First-principles data

According to r²SCAN, solute Fe atoms in Ti₅Si₃ (pentatitanium trisilicide) (P6₃/mcm) (chemical-potential range limited by precipitation of the pure elements or by vacancies forming spontaneously, without other compounds as competing phases) (remark: this method missed its lab check; this route is in doubt) has a Q (V_Ti mechanism, equilibrium, Ti-rich, from the most stable site) of 6.06 eV and a Q (V_Ti mechanism, equilibrium, Si-rich, from the most stable site) of 4.25 eV.